Computed values

(100) monoclinic PtPdZn4 surface (space group No. 12), film thickness 12.2 Å
functional: DFT-r2SCAN
remark: doubtful
E_vac − EF: 3.9 eV

Nb5WMo4 (space group P4/mmm), (101) surface, 9.4 Å film
functional: DFT-PBEsol
remark: doubtful: the cells may differ in a second way, such as a distortion that only some of them made, so their differences needn't come from the stated change
E_vac − EF: 3.9 eV